Q: What does HSE03 give for ordered CaMg<sub>5</sub>Al<sub>0.5</sub>Ga<sub>1.5</sub> (space group C2) (remark: doubtful: the cell and its end members may not have kept one structure)?
A: The energy of mixing ΔE<sub>mix</sub> (reference states: CaMg<sub>5</sub>Ga<sub>2</sub> and CaMg<sub>5</sub>Al<sub>2</sub>, both in space group Immm) is 3.558 meV atom⁻¹.

Task: estimate the PBEsol+DMFT result for a (0001)-oriented film of Pd<sub>3</sub>Ni (around 9 Å in thickness).
Answer: largest lasting magnetic moment of any d shell in the paramagnetic regime 0.924 Bohr magnetons and max. d-shell μ<sub>inst</sub> 1.046 Bohr magnetons

Task: estimate the DFT (LDA) result for Hf<sub>2</sub>NbWC<sub>4</sub> (space group C2/m).
Answer: theoretical band gap E<sub>g</sub> 0.0 eV

Task: estimate the HSEsol result for a nanosheet of CrSeI (space group Pmmn) (1-layer-thick film).
Answer: VBM depth below vacuum 6.1 eV

Task: estimate the DFT (r2SCAN) result for a neutral missing sulfur atom (VS) (site 5 of 8) in ordered Mg<sub>0.125</sub>Cd<sub>0.5</sub>Zn<sub>0.375</sub>S (space group Cm) (32-atom simulation cell).
Answer: theoretical largest eigenvalue gap in the neighborhood of the Fermi level 2.175 eV and theoretical E<sub>gap</sub> (HOMO-LUMO) 2.175 eV

Q: What does DFT (r2SCAN) give for Sc substituting for Ti (next to 2 Co, 4 Cu and 8 Ti) in Ti2CoCu (space group P4mm) (1 in 16)?
A: The energy of substitution is 0.2 eV.

Task: estimate the DFT (LDA) result for Mo2Ir5Pt (space group Amm2) (remark: doubtful: it includes the strain energy of another functional's geometry).
Answer: energy of mixing ΔE<sub>mix</sub> (reference states: MoIr<sub>3</sub> and MoPt<sub>3</sub>, both in space group P63/mmc) 28.82 meV atom⁻¹

Task: estimate the DFT (r2SCAN) result for Mg<sub>5</sub>Zn (space group R32).
Answer: enthalpy of formation 0.0 eV per atom